Q: What does r2SCAN+rVV10 give for chalcopyrite AgAlSe2 (I-42d)?
A: The net magnetization is 0.00 μ_B/atom.

Task: estimate the r2SCAN result for hexagonal GaO3Tm (P6_3cm) (remark: 4f moments left out).
Answer: net magnetization 0.00 μ_B/atom

Task: estimate the r2SCAN result for cubic Cl4Li2Mg (Fd-3m).
Answer: net magnetization 0.00 μ_B/atom

Q: What does r2SCAN give for orthorhombic Al2PdSc (Cmcm)?
A: The net magnetization is 0.00 μ_B/atom.

Task: estimate the PBEsol result for hexagonal BaNa4O3 (P-6m2).
Answer: net magnetization 0.00 μ_B/atom

Task: estimate the r2SCAN+rVV10 result for cubic PbZrO3 (Pm-3m).
Answer: net magnetization 0.00 μ_B/atom

Q: What does r2SCAN give for monoclinic CdHfO4Rb2 (P2/m)?
A: The net magnetization is 0.00 μ_B/atom.

Task: estimate the r2SCAN+rVV10 result for monoclinic GePbS2 (P2_1).
Answer: net magnetization 0.00 μ_B/atom

Task: estimate the r2SCAN result for MAB phase AlB2Mo2 (Cmmm).
Answer: net magnetization 0.00 μ_B/atom

Task: estimate the r2SCAN+rVV10 result for cubic Ge4Li6Mg6Se13 (I-43m).
Answer: net magnetization 0.00 μ_B/atom

Task: estimate the PBE result for hexagonal NaPt (P-6m2).
Answer: net magnetization 0.00 μ_B/atom

Task: estimate the r2SCAN result for monoclinic F7SrTa (P2_1).
Answer: net magnetization 0.00 μ_B/atom

Q: What does r2SCAN give for MoNiAs (Pnma)?
A: The net magnetization is 0.28 μ_B/atom.

Q: What does r2SCAN give for A-type O3Y2?
A: The net magnetization is 0.00 μ_B/atom.

Task: estimate the optB86b-vdW result for orthorhombic La2O2PdSe2 (Immm).
Answer: net magnetization 0.00 μ_B/atom

Task: estimate the r2SCAN result for tetragonal CoDyGe3 (I4mm) (remark: 4f moments left out).
Answer: net magnetization 0.00 μ_B/atom

Q: What does PBE give for tetragonal AlBaSi (P4/nmm)?
A: The net magnetization is 0.00 μ_B/atom.

Task: estimate the r2SCAN result for monoclinic LiOH·H2O (C2/m).
Answer: net magnetization 0.00 μ_B/atom

Task: estimate the r2SCAN result for melilite-type Ba2Ge2OS6Zn.
Answer: net magnetization 0.00 μ_B/atom

Task: estimate the r2SCAN+rVV10 result for hexagonal OsTh2 (P6/mmm).
Answer: net magnetization 0.00 μ_B/atom

Task: estimate the r2SCAN result for orthorhombic MgO2Rb2 (Ibam).
Answer: net magnetization 0.00 μ_B/atom

Task: estimate the r2SCAN+U result for trigonal BaMnO6Sb (P312).
Answer: net magnetization 0.22 μ_B/atom

Q: What does r2SCAN give for tetragonal BaMgO5Sm2 (P4/mbm) (remark: 4f moments left out)?
A: The net magnetization is 0.00 μ_B/atom.

Task: estimate the r2SCAN+rVV10 result for tetragonal PRuSr (P4/nmm).
Answer: net magnetization 0.00 μ_B/atom

Q: What does r2SCAN+rVV10 give for trigonal Po3Te3YZr2 (P-31m)?
A: The net magnetization is 0.00 μ_B/atom.

Q: What does HSE06+D3 give for hexagonal NNaSn (P6_3mc)?
A: The net magnetization is 0.00 μ_B/atom.

Task: estimate the r2SCAN result for cubic Ag2O4Se (Fd-3m).
Answer: net magnetization 0.00 μ_B/atom

Q: What does PBE give for cubic LiPt7 (Fm-3m)?
A: The net magnetization is 0.00 μ_B/atom.

Q: What does r2SCAN+rVV10 give for rhombohedral Cd3Cl8Tl2 (R-3m)?
A: The net magnetization is 0.00 μ_B/atom.

Q: What does r2SCAN give for hexagonal Al7CuTh4 (P-6m2)?
A: The net magnetization is 0.00 μ_B/atom.

Q: What does r2SCAN give for Na2Be3S4 (P-4m2)?
A: The net magnetization is 0.00 μ_B/atom.

Q: What does r2SCAN give for orthorhombic LiO2Y (Pnma)?
A: The net magnetization is 0.00 μ_B/atom.